Computed values

Crystal	Space group	Case	Functional	Remark	Result
Ni2Al3	P-3m1	F trapped at a vacancy of Ni, F next to 2 Al, including the vacancy's formation, F taken from F2 gas, removed Ni referred to the pure element	r2SCAN+rVV10 on rescaled r2SCAN geometries	not checked against measurements	solution energy (without zero-point energy) -1.58 eV; solution energy (with zero-point energy from r2SCAN) -1.56 eV
single Mn adatom on θ-TaN(0001), with a full layer of NH in the places of the next N	-	no reaction with the surface	r2SCAN+rVV10	this method missed its lab check; rests on an intact structure that is metastable against reacting with the surface; the program warned about an electronic state; the slab's magnetism may be an artefact; an idealized termination	binding energy against the free atom (positive if bound) 2.63 eV
borophosphosilicate glass (Si<sub>28</sub>B<sub>6</sub>P<sub>4</sub>O<sub>75</sub>, B:P:Si = 3:2:14)	-	reaction Si-O + CH3OH → Si-OCH3 + H-O of one molecule with one Si-O bond, at one 1.66 Å bond picked for a low transition state, with the attacked Si bonded to 4 O, and the leaving O to 1 P and 1 Si at an angle of 123° to the bond, at the transition state	r2SCAN+rVV10	the glass is a bond-switching model; other bonds change too; a higher saddle may lie on the way	Bader charge of the attacked Si 3.25 e; Bader charge of the leaving O -1.51 e; Bader charge of the molecule's O -1.36 e; Bader charge of the transferred H 0.69 e
ligand-exchange pathway from Al(CH<sub>3</sub>)<sub>2</sub>Cl + BCl<sub>3</sub> to Al(CH<sub>3</sub>)Cl<sub>2</sub> + BCl<sub>2</sub>CH<sub>3</sub> in the gas phase	-	-	transition-state theory with Eckart tunneling on ωB97M-V//ωB97X-D3(BJ)	not checked against measurements	log10 of the reaction probability per collision (100 °C, high-pressure limit) -7.5; log10 of the reaction probability per collision (200 °C, high-pressure limit) -7.1; log10 of the reaction probability per collision (300 °C, high-pressure limit) -6.9; log10 of the reaction probability per collision (400 °C, high-pressure limit) -6.6
glassy SiO_x at x = 1.75 (Si<sub>40</sub>O<sub>70</sub> structural model)	-	reaction Si-O + H2 → Si-H + H-O of one molecule with one Si-O bond, site-averaged over 3 representative bonds	r2SCAN on r2SCAN+rVV10 geometries	the same calculation in r2SCAN+rVV10 missed its lab check on reaction energies; the glass is a bond-switching model	reaction energy (from the free gas and the empty glass, negative if favourable) 1.82 eV
amorphous mixed oxide of indium, gallium and zinc in the atomic proportions 3:2:1	-	O atom (bonded to 4 In; 3.11 Å from the defect) at interstitial H (charge -1; as H on metal; nearest metals Zn at 1.8 Å, In at 1.9 Å, Ga at 2.6 Å, Ga at 3.0 Å and In at 3.0 Å)	r²SCAN	such values missed their lab check; a learned potential made the glass; usually not the lowest form at this charge	quadrupole coupling C_Q of ¹⁷O 2.47 MHz; field-gradient asymmetry η 0.35
gas-phase formation of SiH<sub>2</sub>ClCH<sub>3</sub> and CH<sub>4</sub> from SiHCl(CH<sub>3</sub>)<sub>2</sub> and H<sub>2</sub> by protonolysis	-	-	PW6B95-D3(BJ)//ωB97X-D3(BJ)	the same calculation in ωB97M-V missed its lab check on activation energies	activation enthalpy at 298 K (from separated reactants, singlet path) 273.7 kJ/mol
reconstructed hydroxylated tetragonal SrTiO<sub>3</sub>(001), SrO-terminated, with OH bridging two Sr and lattice OH, after adsorbing 6.6 HCl per nm²	-	1.21 nm² surface cell	r2SCAN+rVV10	a rebuilt layer, which a real surface needn't reach; from a provisional projection	mean Cl-Sr ICOHP (added Cl bonded to 1 Sr) -1.41 eV; mean Cl-Sr bond order ICOBI (added Cl bonded to 1 Sr) 0.20
gaseous Mo(OMe)	-	name: methoxomolybdenum	G0W0@ωB97X-D3(BJ)//ωB97X-D3(BJ)	not checked against measurements	binding energy of occupied level 1 (counted from the highest, with levels of like energy grouped) 7.5 eV; binding energy of occupied level 2 (counted from the highest, with levels of like energy grouped) 7.5 eV; binding energy of occupied level 3 (counted from the highest, with levels of like energy grouped) 8.1 eV; binding energy of occupied level 4 (counted from the highest, with levels of like energy grouped) 8.6 eV; binding energy of occupied level 5 (counted from the highest, with levels of like energy grouped) 10.0 eV; binding energy of occupied level 6 (counted from the highest, with levels of like energy grouped) 10.3 eV
gaseous W(CO)5(py)⁻	-	doublet, anion of: pentacarbonyl(pyridine)tungsten	ωB97X-D3(BJ)	-	largest C-W-N angle 180 degrees
reaction Rh(EtCp)(cod)* → Rh(cod)* + (EtCp)* on Rh(211) precovered with 1.1 (EtCp) per nm²	-	1.78 nm² cell, cod: 1,5-cyclooctadiene	harmonic transition-state theory on rev-vdW-DF2	this method missed its lab check on clean surfaces' barriers; may be too fast, as any rise to the separated fragments isn't counted	log10 of the reaction probability per collision from the gas (300 °C, if the layer doesn't block it) 0.0
vacant O site near the boundary between HfO<sub>2</sub> and GaN(0001)	-	0.8 Å into the amorphous HfO2 from interface 1, the Ga face, (0001), of GaN against HfO2, total charge +2, reaction: H in the O vacancy + H on a nearby anion → the vacancy + H2	r²SCAN	one path at one site in one model; may include a change elsewhere in the stack; the reactants have a lower arrangement; only H's modes are counted; not checked against measurements	zero-point correction to the forward barrier (with hydrogen) -0.138 eV; zero-point correction to the forward barrier (with deuterium) -0.097 eV; zero-point correction to the reverse barrier (with hydrogen) -0.028 eV; zero-point correction to the reverse barrier (with deuterium) -0.020 eV; zero-point correction to the reaction energy (with hydrogen) -0.110 eV; zero-point correction to the reaction energy (with deuterium) -0.078 eV
a-GaZnO (Ga:Zn = 1:1)	-	O atom (bonded to 1 Ga and 3 Zn at 1.86 to 2.01 Å), pristine, quenched model 8	HSE06 on r2SCAN geometries	such values missed their lab check; a learned potential made the glass; the sign means little, as η is near 1	quadrupole coupling C_Q of ¹⁷O 2.50 MHz
Pca2₁ HfO<sub>2</sub> with Sr on 3.12% and Nb on 6.25% of the cation sites	-	fully relaxed at zero stress, one Hf<sub>29</sub>Nb<sub>2</sub>SrO<sub>64</sub> special quasirandom structure, uniform switching path that exchanges the polar and spacer layers	r2SCAN+rVV10	not checked against measurements; another path to the same state is lower	switching barrier 78.3 meV per formula unit
aqueous reaction of H<sub>3</sub>PO<sub>4</sub> with Hf(OH)<sub>3</sub>-NHHf(OH)<sub>3</sub> (a model cluster for the oxidised surface of hafnium nitride) that breaks the Hf–N bond	-	3 additional explicit waters, etchant concentration 1 mol/L, via initial coordination of the entering group to the metal	PBE0-D3(BJ)/SMD//B3LYP-D4	this method missed its lab check; the change with temperature is unreliable; another path, with a much lower barrier, may be taken instead; rough, as its top isn't a saddle; the metal has fewer neighbors than in many solids, so may react far more easily than its film; the metal may hold too few waters; ωB97M-V's barriers on metals are below measured ones; forms with a further bridge, which can be much lower, were left out	log10 of the Eyring rate per bond in s⁻¹ (80 °C, 1 mol/L of etchant) 4.4; log10 of the Eyring rate per bond in s⁻¹ (160 °C, 1 mol/L of etchant) 6.3
the gas-phase dissociative electron attachment e⁻ + Mg(EtCp)(OH) → Mg(EtCp) + OH⁻	-	-	r2SCAN-D4//ωB97X-D3(BJ)	not checked against measurements	thermochemical threshold energy at 0 K 2.88 eV